Calculated properties

RhRu4Sc5 in P4/mmm, (110)-oriented surface, thickness t = 9.0 Å; optB88-vdW; DOS near EF (about ±0.2 eV): 0.874 states/eV per atom
Br3Cl3K2S in Fmm2; r2SCAN; E_form: -1.08 eV/atom